Computed values

With r2SCAN+rVV10, we obtain for the band of the umbrella of CH3 bonded to O (3 modes per cell) at the reacting site after the step Hf-O-H* + Ti(OMe)4 → Hf-O-Ti(OMe)3* + MeOH (earlier: HfCl4 binds at O-H and loses Cl as HCl, then H2O replaces the grafted group's Cl with OH, releasing HCl (three times)) on (101)-oriented alpha-cristobalite SiO2 with 4.9 Q3 Si-OH surface sites per nm² (A_cell = 1.6 nm²) (remark: not checked against measurements; the product may have lower forms) an integrated IR absorption intensity per cell, polarised along the surface normal of 1.7 km/mol.